With r2SCAN+rVV10, we obtain for a LiC(011)/RhF3(01-12) stack an interfacial work of separation of 2.07 J m⁻², a shortest distance across the interface of 1.75 angstrom and an interface dipole potential of -3.52 eV.
Calculations on a Ba2PCl(10-14)/Ca3AsN(100) stack with r2SCAN+rVV10 yield an interfacial work of separation of 0.598 J m⁻², a shortest distance across the interface of 2.77 angstrom and an interface dipole potential of 0.457 eV.
Calculations on I4/mmm In(110) on Pnma NdBO3(101), fit 2 with r2SCAN+rVV10 (remark: this method failed a lab check: work of separation) yield an interfacial work of separation of 0.537 J m⁻².
Calculations on a TaN(10-11) (P-6m2)/BaSe3(100) stack, coincidence cell 4 with r2SCAN+rVV10 (remark: this method failed a lab check: work of separation) yield an interfacial work of separation of 3.41 J m⁻².
With r2SCAN+rVV10, we obtain for a Ta(111)/hexagonal MoTe2(0001) stack (remark: this method failed a lab check: work of separation) an interfacial work of separation of 1.38 J m⁻².
Calculations on a MgTiO3(01-12)/GdNbO4(010) stack with r2SCAN+rVV10 yield an interfacial work of separation of 1.84 J m⁻², a shortest distance across the interface of 2.02 angstrom and an interface dipole potential of 0.123 eV.
Calculations on a cubic CdS(110)/Ba2ZnO3(001) stack, coincidence cell 3 with r2SCAN+rVV10 yield an interfacial work of separation of 1.06 J m⁻², a shortest distance across the interface of 2.15 angstrom and an interface dipole potential of 1.33 eV.
Calculations on Im-3m W(110) on Pm-3m ScPt(110) with r2SCAN+rVV10 yield an interfacial work of separation of 3.70 J m⁻², a shortest distance across the interface of 2.55 angstrom and a contact potential difference Φ(film) − Φ(substrate) of 1.39 eV.
With r2SCAN+rVV10, we obtain for Pm-3m NbO(100) on Fm-3m Cu(100), fit 4 an interfacial work of separation of 3.01 J m⁻², a shortest distance across the interface of 2.52 angstrom and a contact potential difference Φ(film) − Φ(substrate) of -1.58 eV.
With r2SCAN+rVV10, we obtain for a Li2O(111)/LaInO3(110) stack an interfacial work of separation of 0.848 J m⁻², a shortest distance across the interface of 1.82 angstrom and an interface dipole potential of -0.563 eV.
Calculations on a Ga2AsP(112) [zincblende (110)]/Bi2MoO6(100) stack with r2SCAN+rVV10 yield an interfacial work of separation of 0.951 J m⁻², a shortest distance across the interface of 1.93 angstrom and an interface dipole potential of 0.176 eV.
With r2SCAN+rVV10, we obtain for P63/mmc WSe2(0001) on R-3m Ba3V2O8(0001) an interfacial work of separation of 0.329 J m⁻², a shortest distance across the interface of 3.57 angstrom and an interface dipole potential of 0.400 eV.
With r2SCAN+rVV10, we obtain for F-43m TiPtGe(110) on F-43m BN(110) an interfacial work of separation of 1.35 J m⁻², a shortest distance across the interface of 2.04 angstrom and an interface dipole potential of -0.831 eV.
With r2SCAN+rVV10, we obtain for an AlB2(0001)/Zr3AlN(010) stack an interfacial work of separation of 4.62 J m⁻², a shortest distance across the interface of 2.25 angstrom and a contact potential difference Φ(film) − Φ(substrate) of 2.04 eV.
Calculations on P-4m2 Si3Ge(112) [diamond structure (110)] on R-3m KLaTe2(10-14) with r2SCAN+rVV10 yield an interfacial work of separation of 0.689 J m⁻², a shortest distance across the interface of 2.62 angstrom and an interface dipole potential of 1.66 eV.
Calculations on an YGe(010)/TiO2(100) (P4_2/mnm) stack with r2SCAN+rVV10 (remark: this method failed a lab check: work of separation) yield an interfacial work of separation of 1.67 J m⁻².
Calculations on an InGaN2(010) [wurtzite (10-10)]/AlInN2(010) [wurtzite (10-10)] stack with r2SCAN+rVV10 yield an interfacial work of separation of 3.81 J m⁻², a shortest distance across the interface of 2.15 angstrom and an interface dipole potential of 0.105 eV.
Calculations on an AlB2-type YSi2(10-10)/cubic TaN(100) stack, coincidence cell 2 with r2SCAN+rVV10 yield an interfacial work of separation of 1.77 J m⁻², a shortest distance across the interface of 1.97 angstrom and a contact potential difference Φ(film) − Φ(substrate) of 1.57 eV.
Calculations on a BaWO4(001)/Mg3P2(100) stack with r2SCAN+rVV10 yield an interfacial work of separation of 0.594 J m⁻², a shortest distance across the interface of 1.99 angstrom and an interface dipole potential of -0.552 eV.
With r2SCAN+rVV10, we obtain for P21212 Pd7Se4(010) on P63/mcm Ti5Si3(10-10) an interfacial work of separation of 4.18 J m⁻², a shortest distance across the interface of 2.29 angstrom and a contact potential difference Φ(film) − Φ(substrate) of 1.51 eV.
Calculations on a ScAl3(111)/Cu(111) stack with r2SCAN+rVV10 yield an interfacial work of separation of 3.05 J m⁻², a shortest distance across the interface of 2.39 angstrom and a contact potential difference Φ(film) − Φ(substrate) of -0.560 eV.
Calculations on a Ba3As14(010)/Bi2Al4O9(100) stack with r2SCAN+rVV10 yield an interfacial work of separation of 0.256 J m⁻², a shortest distance across the interface of 1.89 angstrom and an interface dipole potential of 0.802 eV.
Calculations on P21/c MoO2(010) on P4/nmm LaSF(001) with r2SCAN+rVV10 (remark: this method failed a lab check: work of separation) yield an interfacial work of separation of 1.03 J m⁻².
With r2SCAN+rVV10, we obtain for a SmSI(0001)/SrS2(100) stack an interfacial work of separation of 0.247 J m⁻², a shortest distance across the interface of 3.57 angstrom and an interface dipole potential of -0.392 eV.
With r2SCAN+rVV10, we obtain for Fm-3m TiC(100) on P6/mmm NbB2(10-11) an interfacial work of separation of 2.57 J m⁻², a shortest distance across the interface of 1.64 angstrom and a contact potential difference Φ(film) − Φ(substrate) of 0.117 eV.
With r2SCAN+rVV10, we obtain for a V2C(010)/cubic GaN(110) stack (remark: this method failed a lab check: work of separation) an interfacial work of separation of 3.35 J m⁻².
Calculations on a MnPt(110)/Fe4N(110) stack with r2SCAN+rVV10 yield an interfacial work of separation of 3.41 J m⁻², a shortest distance across the interface of 2.39 angstrom and a contact potential difference Φ(film) − Φ(substrate) of 0.511 eV.
Calculations on a Si(100)/Tl2PtCl6(110) stack, coincidence cell 3 with r2SCAN+rVV10 yield an interfacial work of separation of 1.05 J m⁻², a shortest distance across the interface of 2.08 angstrom and an interface dipole potential of -0.373 eV.
With r2SCAN+rVV10, we obtain for a RbTbS2(10-14)/Mg2Si(110) stack, coincidence cell 2 an interfacial work of separation of 0.817 J m⁻², a shortest distance across the interface of 2.55 angstrom and an interface dipole potential of -1.47 eV.
Calculations on a VRh3(110)/AgScO2(01-12) stack with r2SCAN+rVV10 (remark: this method failed a lab check: work of separation) yield an interfacial work of separation of 2.10 J m⁻².
With r2SCAN+rVV10, we obtain for a Ta2GaC(0001)/V2B3(010) stack an interfacial work of separation of 5.23 J m⁻², a shortest distance across the interface of 2.55 angstrom and a contact potential difference Φ(film) − Φ(substrate) of 1.05 eV.
With r2SCAN+rVV10, we obtain for a WC(10-10)/Ho(10-10) stack an interfacial work of separation of 3.88 J m⁻², a shortest distance across the interface of 2.43 angstrom and a contact potential difference Φ(film) − Φ(substrate) of 1.90 eV.